Calculated properties

* BaMg2N2 (P-3m1): a fit to the RPA's screening (on r2SCAN's bands) screening wavenumber 1.29 Å⁻¹
* ScSb3O6(PO4)2 (R-3m): a fit to the RPA's screening (on r2SCAN's bands) screening wavenumber 1.38 Å⁻¹
* Zn4TiMo3O12 (Cm): a fit to the RPA's screening (on r2SCAN's bands) screening wavenumber 1.43 Å⁻¹
* Sn3O4F4 (P2_1/c): a fit to the RPA's screening (on r2SCAN's bands) screening wavenumber 1.41 Å⁻¹
* YScO3 (Pnma): a fit to the RPA's screening (on r2SCAN's bands) screening wavenumber 1.45 Å⁻¹
* BeGa2Si2O8 (I41/acd): a fit to the RPA's screening (on r2SCAN's bands) screening wavenumber 1.50 Å⁻¹
* chalcopyrite ZnSiAs2: a fit to the RPA's screening (on r2SCAN's bands) screening wavenumber 1.22 Å⁻¹
* LiBiSe2 (R-3m): a fit to the RPA's screening (on r2SCAN's bands) screening wavenumber 1.18 Å⁻¹